We ran r²SCAN on vacant O site near the boundary between non-crystalline HfO2 and non-crystalline In2O3 (2.4 Å into the amorphous In2O3 from interface 1, total charge 0, reaction: the O vacancy + H2 → 2 H on its cations) (remark: one path at one site in one model; a route with other bond changes is lower; may include a change elsewhere in the stack; only H's modes are counted; not checked against measurements) and found that its zero-point correction to the forward barrier (with hydrogen) is -0.145 eV, its zero-point correction to the forward barrier (with deuterium) is -0.103 eV, its zero-point correction to the reverse barrier (with hydrogen) is -0.064 eV, its zero-point correction to the reverse barrier (with deuterium) is -0.045 eV, its zero-point correction to the reaction energy (with hydrogen) is -0.081 eV and its zero-point correction to the reaction energy (with deuterium) is -0.057 eV.
We ran r²SCAN on a near-interface N dangling bond with two Si back bonds for Si3N4 on polar-oriented GaN (4.8 Å into the amorphous Si3N4 from interface 2, the N face, (000-1), of GaN against Si3N4, total charge 0, reaction: N-H + H′2 → N-H′ + HH′) (remark: one path at one site in one model; more than one step, with one saddle converged; only H's modes are counted; not checked against measurements) and found that its zero-point correction to the forward barrier (with hydrogen) is -0.098 eV, its zero-point correction to the forward barrier (with deuterium) is -0.070 eV, its zero-point correction to the reverse barrier (with hydrogen) is -0.098 eV, its zero-point correction to the reverse barrier (with deuterium) is -0.069 eV, its zero-point correction to the reaction energy (with hydrogen) is 0.000 eV and its zero-point correction to the reaction energy (with deuterium) is 0.000 eV.
When vacant O site near the boundary between non-crystalline HfO2 and non-crystalline In3GaZn2O8 (1.4 Å into the amorphous HfO2 from interface 2, total charge +2, reaction: H in the O vacancy + H on a nearby anion → the vacancy + H2) is calculated with r²SCAN (remark: one path at one site in one model; the H2 is bound to the site; an end point may not be fully relaxed; may include a change elsewhere in the stack; the path dips below its start; only H's modes are counted; not checked against measurements), the zero-point correction to the forward barrier (with hydrogen) is -0.101 eV, the zero-point correction to the forward barrier (with deuterium) is -0.071 eV, the zero-point correction to the reverse barrier (with hydrogen) is -0.023 eV, the zero-point correction to the reverse barrier (with deuterium) is -0.016 eV, the zero-point correction to the reaction energy (with hydrogen) is -0.078 eV and the zero-point correction to the reaction energy (with deuterium) is -0.055 eV.
When near-interface V_O, SiO2 on Si-strained Si0.75Ge0.25(001) (0.9 Å into the Si0.75Ge0.25 from interface 1, total charge 0, reaction: Si-Si + H2 → Si-H + H-Si) is calculated with r²SCAN (remark: one path at one site in one model; the reactants have a lower arrangement; only H's modes are counted; not checked against measurements), the zero-point correction to the forward barrier (with hydrogen) is -0.020 eV, the zero-point correction to the forward barrier (with deuterium) is -0.014 eV, the zero-point correction to the reverse barrier (with hydrogen) is -0.080 eV, the zero-point correction to the reverse barrier (with deuterium) is -0.056 eV, the zero-point correction to the reaction energy (with hydrogen) is 0.060 eV and the zero-point correction to the reaction energy (with deuterium) is 0.042 eV.
We ran r²SCAN on oxygen atom at a regular site near the amorphous HfO2/amorphous InGaZn4O7 interface (5.4 Å into the amorphous HfO2 from interface 1, total charge +1, reaction: O-H → H on another O, sought towards the channel's middle) (remark: one path at one site in one model; the start is hardly a minimum; only H's modes are counted, with one too many at the saddle; not checked against measurements) and found that its zero-point correction to the forward barrier (with hydrogen) is -0.081 eV, its zero-point correction to the forward barrier (with deuterium) is -0.058 eV, its zero-point correction to the reverse barrier (with hydrogen) is -0.110 eV, its zero-point correction to the reverse barrier (with deuterium) is -0.078 eV, its zero-point correction to the reaction energy (with hydrogen) is 0.028 eV and its zero-point correction to the reaction energy (with deuterium) is 0.020 eV.
When model 2 of the a-SiO2/a-InGaZnO4 interface with a nearby oxygen vacancy (0.5 Å into the amorphous SiO2 from interface 2, total charge +1, reaction: H in the O vacancy → the vacancy + H on a nearby anion) is calculated with r²SCAN (remark: one path at one site in one model; the products have a lower arrangement; the end differs between HSE06 and r2SCAN; only H's modes are counted, with one too many at the saddle; not checked against measurements), the zero-point correction to the forward barrier (with hydrogen) is -0.027 eV, the zero-point correction to the forward barrier (with deuterium) is -0.019 eV, the zero-point correction to the reverse barrier (with hydrogen) is -0.090 eV, the zero-point correction to the reverse barrier (with deuterium) is -0.064 eV, the zero-point correction to the reaction energy (with hydrogen) is 0.063 eV and the zero-point correction to the reaction energy (with deuterium) is 0.045 eV.
When a Si dangling bond (backed by three Si, a model of the Pb1 centre) near the interface of SiO2 layer on Si(001) (0.6 Å into the Si from interface 2, total charge 0, reaction: Si-H + HCl → Si-Cl + H2) is calculated with r²SCAN (remark: one path at one site in one model; only H's modes are counted; not checked against measurements), the zero-point correction to the forward barrier (with hydrogen) is -0.062 eV, the zero-point correction to the forward barrier (with deuterium) is -0.044 eV, the zero-point correction to the reverse barrier (with hydrogen) is 0.004 eV, the zero-point correction to the reverse barrier (with deuterium) is 0.003 eV, the zero-point correction to the reaction energy (with hydrogen) is -0.066 eV and the zero-point correction to the reaction energy (with deuterium) is -0.046 eV.
When a Ga DB (As_2O back-bonded) near Al2O3/GaAs(001) with Ga termination (0.8 Å into the GaAs from interface 1, the upper cation-terminated (001) face of GaAs against Al2O3, total charge +1, reaction: Ga-H + H in a bond of the channel → bare Ga + H2) is calculated with r²SCAN (remark: one path at one site in one model; the bonds that change differ from those named; the reactants have a lower arrangement; only H's modes are counted; not checked against measurements), the zero-point correction to the forward barrier (with hydrogen) is -0.099 eV, the zero-point correction to the forward barrier (with deuterium) is -0.070 eV, the zero-point correction to the reverse barrier (with hydrogen) is -0.117 eV, the zero-point correction to the reverse barrier (with deuterium) is -0.083 eV, the zero-point correction to the reaction energy (with hydrogen) is 0.018 eV and the zero-point correction to the reaction energy (with deuterium) is 0.013 eV.
When oxygen atom at a regular site near the amorphous HfO2/amorphous InGaZnO4 interface (1.4 Å into the amorphous InGaZnO4 from interface 1, total charge +1, reaction: O-H → H on another O, sought towards the channel's middle) is calculated with r²SCAN (remark: one path at one site in one model; the products have a lower arrangement; only H's modes are counted, with one too many at the saddle; not checked against measurements), the zero-point correction to the forward barrier (with hydrogen) is -0.098 eV, the zero-point correction to the forward barrier (with deuterium) is -0.069 eV, the zero-point correction to the reverse barrier (with hydrogen) is -0.063 eV, the zero-point correction to the reverse barrier (with deuterium) is -0.045 eV, the zero-point correction to the reaction energy (with hydrogen) is -0.035 eV and the zero-point correction to the reaction energy (with deuterium) is -0.025 eV.
When an N vacancy near the interface of h-BN on monolayer WSe2 (1.9 Å into the h-BN from interface 1, total charge +1, reaction: the N vacancy + H2 → 2 H on its cations) is calculated with r2SCAN+rVV10 (remark: one path at one site in one model; an end point may not be fully relaxed; may include a change elsewhere in the stack; only H's modes are counted; not checked against measurements), the zero-point correction to the forward barrier (with hydrogen) is 0.042 eV, the zero-point correction to the forward barrier (with deuterium) is 0.030 eV, the zero-point correction to the reverse barrier (with hydrogen) is -0.064 eV, the zero-point correction to the reverse barrier (with deuterium) is -0.046 eV, the zero-point correction to the reaction energy (with hydrogen) is 0.107 eV and the zero-point correction to the reaction energy (with deuterium) is 0.075 eV.
We ran r²SCAN on a Si dangling bond backed by three C near the nitrided SiO2/4H-SiC interface on the polar faces (0.7 Å into the 4H-SiC from interface 1, the Si face, (0001), of 4H-SiC against nitrided SiO2, total charge +1, reaction: Si-H + H on an anion → bare Si + H2) (remark: one path at one site in one model; only H's modes are counted; the same calculation in HSE06 missed its lab check) and found that its zero-point correction to the forward barrier (with hydrogen) is -0.156 eV, its zero-point correction to the forward barrier (with deuterium) is -0.110 eV, its zero-point correction to the reverse barrier (with hydrogen) is 0.013 eV, its zero-point correction to the reverse barrier (with deuterium) is 0.009 eV, its zero-point correction to the reaction energy (with hydrogen) is -0.169 eV and its zero-point correction to the reaction energy (with deuterium) is -0.120 eV.
When a Ga dangling bond (backed by three N) near the interface of SiO2 on the polar faces of GaN (0.7 Å into the GaN from interface 1, the Ga face, (0001), of GaN against SiO2, total charge 0, reaction: Ga• + H2 → Ga-H + H) is calculated with r²SCAN (remark: one path at one site in one model; the released atom ends up bonded, not free; the reactants have a lower arrangement; only H's modes are counted; not checked against measurements), the zero-point correction to the forward barrier (with hydrogen) is -0.147 eV, the zero-point correction to the forward barrier (with deuterium) is -0.104 eV, the zero-point correction to the reverse barrier (with hydrogen) is -0.144 eV, the zero-point correction to the reverse barrier (with deuterium) is -0.102 eV, the zero-point correction to the reaction energy (with hydrogen) is -0.004 eV and the zero-point correction to the reaction energy (with deuterium) is -0.002 eV.
We ran r²SCAN on an N dangling bond (backed by two Si) near the interface of Si2N2O on Si(001) (3.2 Å into the amorphous Si2N2O from interface 2, total charge +1, reaction: N-H + H on an anion → bare N + H2) (remark: one path at one site in one model; an end point may not be fully relaxed; more than one step, with one saddle converged; the path dips below its start; the path dips below its end; the reactants have a lower arrangement; only H's modes are counted, with one too many at the saddle; not checked against measurements) and found that its zero-point correction to the forward barrier (with hydrogen) is -0.114 eV, its zero-point correction to the forward barrier (with deuterium) is -0.081 eV, its zero-point correction to the reverse barrier (with hydrogen) is 0.036 eV, its zero-point correction to the reverse barrier (with deuterium) is 0.025 eV, its zero-point correction to the reaction energy (with hydrogen) is -0.150 eV and its zero-point correction to the reaction energy (with deuterium) is -0.106 eV.
We ran r²SCAN on the •Ge≡Ge3 defect near the GeO2/Ge(001) interface (1.5 Å into the Ge from interface 2, total charge 0, reaction: Ge• + H2 → Ge-H + H) (remark: one path at one site in one model; the released atom ends up bonded, not free; the reactants have a lower arrangement; only H's modes are counted; not checked against measurements) and found that its zero-point correction to the forward barrier (with hydrogen) is -0.113 eV, its zero-point correction to the forward barrier (with deuterium) is -0.080 eV, its zero-point correction to the reverse barrier (with hydrogen) is -0.106 eV, its zero-point correction to the reverse barrier (with deuterium) is -0.075 eV, its zero-point correction to the reaction energy (with hydrogen) is -0.006 eV and its zero-point correction to the reaction energy (with deuterium) is -0.005 eV.
We ran r²SCAN on a Ga dangling bond with two As and one O back-bond near the Al2O3/cation-terminated In0.5Ga0.5As(001) interface (0.5 Å into the In0.5Ga0.5As from interface 2, the lower cation-terminated (001) face of In0.5Ga0.5As against Al2O3, total charge 0, reaction: Ga-H → H in one of that atom's back bonds) (remark: one path at one site in one model; the bonds that change differ from those named; only H's modes are counted; not checked against measurements) and found that its zero-point correction to the forward barrier (with hydrogen) is -0.058 eV, its zero-point correction to the forward barrier (with deuterium) is -0.041 eV, its zero-point correction to the reverse barrier (with hydrogen) is -0.062 eV, its zero-point correction to the reverse barrier (with deuterium) is -0.044 eV, its zero-point correction to the reaction energy (with hydrogen) is 0.004 eV and its zero-point correction to the reaction energy (with deuterium) is 0.003 eV.
When vacant O site near the boundary between non-crystalline Al2O3 and non-crystalline InGa3Zn2O8 (1.2 Å into the amorphous Al2O3 from interface 1, total charge 0, reaction: the O vacancy + H2 → 2 H on its cations) is calculated with r²SCAN (remark: one path at one site in one model; the products have a lower arrangement; only H's modes are counted; not checked against measurements), the zero-point correction to the forward barrier (with hydrogen) is -0.020 eV, the zero-point correction to the forward barrier (with deuterium) is -0.014 eV, the zero-point correction to the reverse barrier (with hydrogen) is -0.034 eV, the zero-point correction to the reverse barrier (with deuterium) is -0.024 eV, the zero-point correction to the reaction energy (with hydrogen) is 0.014 eV and the zero-point correction to the reaction energy (with deuterium) is 0.010 eV.
We ran r²SCAN on V_O defect in the interface region of Al2O3 on GaN(0001) (0.8 Å into the amorphous Al2O3 from interface 1, the Ga face, (0001), of GaN against Al2O3, total charge +2, reaction: H in the O vacancy + H on a nearby anion → the vacancy + H2) (remark: one path at one site in one model; only H's modes are counted; not checked against measurements) and found that its zero-point correction to the forward barrier (with hydrogen) is -0.158 eV, its zero-point correction to the forward barrier (with deuterium) is -0.112 eV, its zero-point correction to the reverse barrier (with hydrogen) is -0.039 eV, its zero-point correction to the reverse barrier (with deuterium) is -0.028 eV, its zero-point correction to the reaction energy (with hydrogen) is -0.119 eV and its zero-point correction to the reaction energy (with deuterium) is -0.084 eV.
We ran r²SCAN on Si dangling bond with two Si and one O back bonds near the Si(001)/Al2O3 interface (0.6 Å into the Si from interface 1, the upper (001) face of Si against Al2O3, total charge 0, reaction: Si• + HF → Si-F + H) (remark: one path at one site in one model; a route with other bond changes is lower; the released atom ends up bonded, not free; only H's modes are counted; not checked against measurements) and found that its zero-point correction to the forward barrier (with hydrogen) is -0.201 eV, its zero-point correction to the forward barrier (with deuterium) is -0.142 eV, its zero-point correction to the reverse barrier (with hydrogen) is -0.109 eV, its zero-point correction to the reverse barrier (with deuterium) is -0.077 eV, its zero-point correction to the reaction energy (with hydrogen) is -0.092 eV and its zero-point correction to the reaction energy (with deuterium) is -0.065 eV.
When vacant O site near the boundary between non-crystalline HfO2 and non-crystalline SiO2 (0.8 Å into the amorphous SiO2 from interface 1, total charge 0, reaction: the O vacancy + H2 → 2 H on its cations) is calculated with r²SCAN (remark: one path at one site in one model; the bonds that change differ from those named; may include a change elsewhere in the stack; only H's modes are counted; not checked against measurements), the zero-point correction to the forward barrier (with hydrogen) is 0.052 eV, the zero-point correction to the forward barrier (with deuterium) is 0.037 eV, the zero-point correction to the reverse barrier (with hydrogen) is -0.120 eV, the zero-point correction to the reverse barrier (with deuterium) is -0.085 eV, the zero-point correction to the reaction energy (with hydrogen) is 0.172 eV and the zero-point correction to the reaction energy (with deuterium) is 0.121 eV.
We ran r²SCAN on vacant O site near the boundary between non-crystalline Al2O3 and non-crystalline InGaZn4O7 (6.7 Å into the amorphous InGaZn4O7 from interface 2, total charge +1, reaction: H in the O vacancy → the vacancy + H on a nearby anion) (remark: one path at one site in one model; the products have a lower arrangement; only H's modes are counted; not checked against measurements) and found that its zero-point correction to the forward barrier (with hydrogen) is -0.061 eV, its zero-point correction to the forward barrier (with deuterium) is -0.043 eV, its zero-point correction to the reverse barrier (with hydrogen) is -0.189 eV, its zero-point correction to the reverse barrier (with deuterium) is -0.134 eV, its zero-point correction to the reaction energy (with hydrogen) is 0.128 eV and its zero-point correction to the reaction energy (with deuterium) is 0.091 eV.
When vacant O site near the boundary between non-crystalline La2O3 and non-crystalline SiO2 (0.5 Å into the amorphous La2O3 from interface 1, total charge +2, reaction: H in the O vacancy + H on a nearby anion → the vacancy + H2) is calculated with r²SCAN (remark: one path at one site in one model; the end is hardly a minimum; more than one step, with one saddle converged; only H's modes are counted; not checked against measurements), the zero-point correction to the forward barrier (with hydrogen) is -0.148 eV, the zero-point correction to the forward barrier (with deuterium) is -0.105 eV, the zero-point correction to the reverse barrier (with hydrogen) is -0.011 eV, the zero-point correction to the reverse barrier (with deuterium) is -0.007 eV, the zero-point correction to the reaction energy (with hydrogen) is -0.137 eV and the zero-point correction to the reaction energy (with deuterium) is -0.097 eV.
We ran r²SCAN on vacant O site near the boundary between non-crystalline HfO2 and non-crystalline InGa3Zn2O8 (2.5 Å into the amorphous InGa3Zn2O8 from interface 1, total charge 0, reaction: the O vacancy + H2 → 2 H on its cations) (remark: one path at one site in one model; only H's modes are counted; not checked against measurements) and found that its zero-point correction to the forward barrier (with hydrogen) is -0.051 eV, its zero-point correction to the forward barrier (with deuterium) is -0.036 eV, its zero-point correction to the reverse barrier (with hydrogen) is -0.044 eV, its zero-point correction to the reverse barrier (with deuterium) is -0.031 eV, its zero-point correction to the reaction energy (with hydrogen) is -0.007 eV and its zero-point correction to the reaction energy (with deuterium) is -0.005 eV.
When a near-interface N dangling bond with two Si back bonds for Si3N4 on polar-oriented Al0.25Ga0.75N (2.4 Å into the amorphous Si3N4 from interface 2, the N face, (000-1), of Al0.25Ga0.75N against Si3N4, total charge 0, reaction: N• + H2 → N-H + H) is calculated with r²SCAN (remark: one path at one site in one model; an end point may not be fully relaxed; the end differs between HSE06 and r2SCAN; only H's modes are counted; not checked against measurements), the zero-point correction to the forward barrier (with hydrogen) is -0.139 eV, the zero-point correction to the forward barrier (with deuterium) is -0.099 eV, the zero-point correction to the reverse barrier (with hydrogen) is -0.146 eV, the zero-point correction to the reverse barrier (with deuterium) is -0.103 eV, the zero-point correction to the reaction energy (with hydrogen) is 0.006 eV and the zero-point correction to the reaction energy (with deuterium) is 0.004 eV.
When an O vacancy near the interface of amorphous Al2O3 on bixbyite In2O3(001) (2.4 Å into the bixbyite In2O3 from interface 1, total charge +2, reaction: H in the O vacancy + H on a nearby anion → the vacancy + H2) is calculated with r²SCAN (remark: one path at one site in one model; the reactants have a lower arrangement; only H's modes are counted; not checked against measurements), the zero-point correction to the forward barrier (with hydrogen) is -0.107 eV, the zero-point correction to the forward barrier (with deuterium) is -0.076 eV, the zero-point correction to the reverse barrier (with hydrogen) is -0.073 eV, the zero-point correction to the reverse barrier (with deuterium) is -0.051 eV, the zero-point correction to the reaction energy (with hydrogen) is -0.034 eV and the zero-point correction to the reaction energy (with deuterium) is -0.024 eV.
We ran r²SCAN on a Si dangling bond (backed by three Si, a model of the Pb1 centre) near the interface of Si4O5N2 layer on Si(001) (1.0 Å into the Si from interface 2, total charge 0, reaction: Si-H + H′2 → Si-H′ + HH′) (remark: one path at one site in one model; an end point may not be fully relaxed; only H's modes are counted; the same calculation in HSE06 missed its lab check) and found that its zero-point correction to the forward barrier (with hydrogen) is -0.101 eV, its zero-point correction to the forward barrier (with deuterium) is -0.071 eV, its zero-point correction to the reverse barrier (with hydrogen) is -0.100 eV, its zero-point correction to the reverse barrier (with deuterium) is -0.071 eV, its zero-point correction to the reaction energy (with hydrogen) is -0.001 eV and its zero-point correction to the reaction energy (with deuterium) is 0.000 eV.
When V_O defect in the interface region of Al2O3 on Al0.25Ga0.75N(0001) (4.8 Å into the amorphous Al2O3 from interface 1, the Ga face, (0001), of Al0.25Ga0.75N against Al2O3, total charge +1, reaction: H in the O vacancy → the vacancy + H on a nearby anion) is calculated with r²SCAN (remark: one path at one site in one model; only H's modes are counted; not checked against measurements), the zero-point correction to the forward barrier (with hydrogen) is -0.071 eV, the zero-point correction to the forward barrier (with deuterium) is -0.050 eV, the zero-point correction to the reverse barrier (with hydrogen) is -0.161 eV, the zero-point correction to the reverse barrier (with deuterium) is -0.114 eV, the zero-point correction to the reaction energy (with hydrogen) is 0.091 eV and the zero-point correction to the reaction energy (with deuterium) is 0.064 eV.
When a regular Hf-O bond near the interface of amorphous HfO2 on monolayer WS2 (2.2 Å into the amorphous HfO2 from interface 1, total charge 0, reaction: Hf-O + H2 → Hf-H + H-O) is calculated with r2SCAN+rVV10 (remark: one path at one site in one model; only H's modes are counted; not checked against measurements), the zero-point correction to the forward barrier (with hydrogen) is -0.057 eV, the zero-point correction to the forward barrier (with deuterium) is -0.040 eV, the zero-point correction to the reverse barrier (with hydrogen) is -0.098 eV, the zero-point correction to the reverse barrier (with deuterium) is -0.069 eV, the zero-point correction to the reaction energy (with hydrogen) is 0.041 eV and the zero-point correction to the reaction energy (with deuterium) is 0.029 eV.
We ran r²SCAN on an In dangling bond (backed by two P and one O) near the interface of Al2O3 on In-terminated InP(001) (0.4 Å into the InP from interface 2, the lower cation-terminated (001) face of InP against Al2O3, total charge 0, reaction: In• + H2O → In-OH + H) (remark: one path at one site in one model; the released atom ends up bonded, not free; the reactants have a lower arrangement; the products have a lower arrangement; only H's modes are counted; not checked against measurements) and found that its zero-point correction to the forward barrier (with hydrogen) is -0.228 eV, its zero-point correction to the forward barrier (with deuterium) is -0.161 eV, its zero-point correction to the reverse barrier (with hydrogen) is -0.083 eV, its zero-point correction to the reverse barrier (with deuterium) is -0.059 eV, its zero-point correction to the reaction energy (with hydrogen) is -0.145 eV and its zero-point correction to the reaction energy (with deuterium) is -0.103 eV.
When vacant O site near the boundary between non-crystalline Al2O3 and non-crystalline In3GaZn2O8 (1.3 Å into the amorphous In3GaZn2O8 from interface 1, total charge 0, reaction: the O vacancy + H2 → 2 H on its cations) is calculated with r²SCAN (remark: one path at one site in one model; only H's modes are counted, with one too many at the saddle; not checked against measurements), the zero-point correction to the forward barrier (with hydrogen) is -0.049 eV, the zero-point correction to the forward barrier (with deuterium) is -0.035 eV, the zero-point correction to the reverse barrier (with hydrogen) is -0.047 eV, the zero-point correction to the reverse barrier (with deuterium) is -0.034 eV, the zero-point correction to the reaction energy (with hydrogen) is -0.002 eV and the zero-point correction to the reaction energy (with deuterium) is -0.001 eV.
We ran r²SCAN on the •Si≡Si3 defect near the HfO2/Si(001) interface (0.6 Å into the Si from interface 1, the upper (001) face of Si against HfO2, total charge 0, reaction: Si• + H2 → Si-H + H) (remark: one path at one site in one model; the released atom ends up bonded, not free; only H's modes are counted; the same calculation in HSE06 missed its lab check) and found that its zero-point correction to the forward barrier (with hydrogen) is -0.147 eV, its zero-point correction to the forward barrier (with deuterium) is -0.104 eV, its zero-point correction to the reverse barrier (with hydrogen) is -0.131 eV, its zero-point correction to the reverse barrier (with deuterium) is -0.093 eV, its zero-point correction to the reaction energy (with hydrogen) is -0.016 eV and its zero-point correction to the reaction energy (with deuterium) is -0.011 eV.
We ran r²SCAN on a regular Si-O bond near the interface of SiO2 on Si0.5Ge0.5(001) strained to Si (0.6 Å into the Si0.5Ge0.5 from interface 1, total charge 0, reaction: Si-O + H2 → Si-H + H-O) (remark: one path at one site in one model; the reactants have a lower arrangement; only H's modes are counted; not checked against measurements) and found that its zero-point correction to the forward barrier (with hydrogen) is -0.009 eV, its zero-point correction to the forward barrier (with deuterium) is -0.006 eV, its zero-point correction to the reverse barrier (with hydrogen) is -0.144 eV, its zero-point correction to the reverse barrier (with deuterium) is -0.102 eV, its zero-point correction to the reaction energy (with hydrogen) is 0.135 eV and its zero-point correction to the reaction energy (with deuterium) is 0.095 eV.
When vacant O site near the boundary between non-crystalline HfO2 and non-crystalline Al2O3 (0.9 Å into the amorphous Al2O3 from interface 1, total charge 0, reaction: the O vacancy + H2 → 2 H on its cations) is calculated with r²SCAN (remark: one path at one site in one model; the products have a lower arrangement; only H's modes are counted; not checked against measurements), the zero-point correction to the forward barrier (with hydrogen) is -0.115 eV, the zero-point correction to the forward barrier (with deuterium) is -0.081 eV, the zero-point correction to the reverse barrier (with hydrogen) is -0.066 eV, the zero-point correction to the reverse barrier (with deuterium) is -0.047 eV, the zero-point correction to the reaction energy (with hydrogen) is -0.048 eV and the zero-point correction to the reaction energy (with deuterium) is -0.034 eV.